vacant As site near the interface of Al2O3 with As-terminated GaAs(001), 3.6 Å into the GaAs from interface 1, the upper As-terminated (001) face of GaAs against Al2O3, at a site bonded to 4 Ga; r2SCAN (remark: one site in one model; a metastable level in HSE06; includes a wider rearrangement of the stack; the defect moves or rebonds away from this site; the same calculation in HSE06 missed its lab check); thermodynamic charge-state transition energy (+1/0) from the valence band top of GaAs: 0.44 eV